Calculated properties

Formula  Space group  System  Method  Remark  Result
Sr2Pd2Bi3  C2/m  -  PET-MAD-S 1.6 (machine-learned potential)  without LO-TO splitting  highest zone-center phonon 124 cm⁻¹
V10Si6C  P-31m  Nb substituting for V (site 3 of 3), 1 in 20  r2SCAN  -  lattice constant a 7.127 Å; lattice constant c 4.810 Å; mean distance from the doped site to its nearest neighbour 2.168 Å; change in volume per atom 1.198 %
FeCo3Pd2 (10-10)  P-3m1, no. 164  4.5 Å thin film  r2SCAN  -  mean distance to the nearest neighbour 2.390 Å; distance between the film's outermost nuclei 3.424 Å; shortest distance between two atoms 2.309 Å
ScInZnSe3  Cmcm, no. 63  -  r2SCAN  -  lattice constant a 3.940 Å; lattice constant b 14.51 Å; lattice constant c 10.44 Å
Mg4Zn3  R-3, no. 148  neutral Mg vacancy (next to 2 Mg and 6 Zn), 28-atom host supercell, Zn-rich regime  HSE06  doubtful: it includes the strain energy of another functional's geometry  formation energy 0.0 eV
Al6PAs3Sb2  P3m1  neutral Sb vacancy (site 1 of 2), 48-atom cell  r2SCAN  -  mean outward shift of the defect site's first shell of neighbours -0.144 Å; largest shift of a host atom 0.609 Å
FrRhF6  R-3  (11-20) surface, 8.0 Å film  r2SCAN  -  surface energy 0.1 J/m²
Ti (titanium)  C2/m, no. 12  Ta on a lattice site (site 1 of 2), 1 in every 36 substituted  PET-MAD-S 1.6 (machine-learned potential)  -  substitution energy 0.2 eV
TaNi2Al3  P4/mmm, no. 123  neutral Ni vacancy, supercell size: 24 atoms, reference: pure elements  PBEsol  -  formation energy 1.2 eV
Ni2AuSn2 (11-20)  P3m1, no. 156  4.3 Å thin film  LDA  doubtful: it includes the strain energy of another functional's geometry  surface energy 1.4 J/m²
TiPdSi (10-10)  P-62m, no. 189  3.7 Å thin film  HSE06  doubtful: it includes the strain energy of another functional's geometry  surface energy 2.1 J/m²
cubic barium stannate  -  Ag substitutional on Sn, 1 in every 7 substituted  r2SCAN  -  lattice constant a 4.135 Å; mean distance from the doped site to its 6 nearest neighbours 2.105 Å; change in volume per atom 0.242 %
Ga3AlN2As2  Pm, no. 6  neutral Li in an interstitial position, 32-atom supercell  HISS  -  density of states within about 0.4 eV of the Fermi level 0.086 states/eV per atom
TaPdCu4  F-43m, no. 216  -  OFR2  doubtful: the average over energy may be far from the value at the Fermi level itself, and can even change the other way  density of states within about 0.4 eV of the Fermi level 0.466 states/eV per atom
NbRuAu  Cmcm, no. 63  neutral Au vacancy, supercell size: 36 atoms, reference: pure elements  SevenNet-l3i5 (machine-learned potential)  -  formation energy 1.1 eV
GaAlSb2  P-4m2  neutral Sb vacancy (next to 4 Ga), 48-atom cell  r2SCAN  -  mean outward shift of the defect site's first shell of neighbours -0.180 Å; largest shift of a host atom 0.216 Å
Sc3RuCoAl2Ga2  Pm, no. 6  -  optPBE-vdW  -  volume 17 Å³ per atom
PdAu4Al  Amm2, no. 38  -  vdW-DF-cx  doubtful: it includes the strain energy of another functional's geometry  formation energy -0.3 eV per atom
B2 PtAl (110)  Pm-3m, no. 221  8.6 Å thin film  r2SCAN  -  density of states within about 0.2 eV of the Fermi level 0.366 states/eV per atom
PtIn2 (101)  I4/mcm, no. 140  10.6 Å thin film  r2SCAN  -  work function 4.4 eV
beta-strontium hafnium sulfide  -  Sc substitutional on Sr, 1 in every 8 substituted  LDA  doubtful: it includes the strain energy of another functional's geometry  substitution energy 1.1 eV
BaIrCu (100)  C2/m, no. 12  21.2 Å thin film  r2SCAN  -  work function 2.4 eV
Ti3Nb2 (001)  I4/mmm, no. 139  14.5 Å thin film  rev-vdW-DF2  -  work function 3.6 eV
VPtS4  C2/m, no. 12  -  HSE06+D3(BJ)  -  magnetic moment 0.2 μB per atom